Calculated properties

Compound & Space group & Case & Method & MLIP-BTE fraction of phonon thermal conductivity arising from intermode tunneling at room temperature [%] & Four-phonon scattering rate normalized to the total rate for heat-carrying phonons at room temperature (BTE with MLP force constants) [%] & κ-weighted median phonon MFP (MLIP, BTE, 300 K) [nm] & Lattice thermal conductivity κ$_{a}$ at room temperature (Boltzmann transport, ML potential) [W/mK] & MLIP-based phonon thermal conductivity in the b direction at room temperature from Boltzmann transport theory [W/mK] & κ$_{ph}$ ∥ c (300 K, BTE, ML potential) [W/mK] \\
\hline
Br6 Mg1 Pd1 & P$\bar{3}$1c & temperature: 300 & Boltzmann equation in PET-MAD, on a structure that the potential relaxed and DFT didn't & 5.11 & 7.0 & 18.5 & 2.03 & 2.03 & 0.35 \\